(101) surface of α-cristobalite SiO2 bearing 2.4 trimethylsiloxy and 2.4 OH groups per square nanometer, C atom (in a molecule with no bond to the surface; bonded to 3 H and O; one of 3 alike) of intact adsorbed Si(nPr)(OMe)3, coverage 0.61 × 10¹⁴ cm⁻²
functional: r2SCAN on r2SCAN+rVV10 geometries
remark: one of several forms of this termination
C Bader charge (ground state): 0.51 e
Bader charge of C with the core hole (hole charge included): -0.61 e
core-hole-induced increase in the adsorbate's Bader electron count (overestimates CT): 0.08
max–min spread in initial-state C 1s chemical shifts among like atoms: 0.49 eV